Computed values

AuAl (P4/nmm), (001) slab, slab thickness = 10.5 Å by vdW-DF-cx (remark: doubtful: it includes the strain energy of another functional's geometry) → surface energy σ 1.4 J/m^2
Sr2AlO4 (I4/mmm), (001) slab, slab thickness = 6.2 Å by DFT-PBEsol → surface energy σ 0.6 J/m^2
IrPdSi2 (Pmc21), (110) surface, 9.0 Å film by DFT-PBEsol → surface energy σ 1.7 J/m^2
V3W5 (P4/mmm), (110) slab, slab thickness = 4.4 Å by MACE-MPA-0 (machine-learned potential) → surface energy σ 3.0 J/m^2